Calculated properties

compound; space group; case; functional; theoretical direct gap Eg,dir [eV]
Sb4TeSe3Br4; P3m1; -; rVV10; 0.728
C5H11NO5; Cc; at 6 GPa; DD-r²SCANH; 9.009
CH4N2Se; P21212; at 1 GPa; PBEsol+D3(BJ); 2.983
Sc2Sb2Se3Te3; Pm; at 2 GPa; DFT-LDA; 0.446
CsLaS2; R-3m; +0.8% biaxial strain parallel to (11-20); HSE06@PBE; 3.611
MgPbZn2Se4; I-42m; -; DFT-LDA; 1.767
Ga3Al2P2Sb3; I-4m2; constrained to the Ga3Al2As2Sb3 lattice; TASK; 0.916
Mg2Zn3S2Te3; R3m; -; TASK; 2.012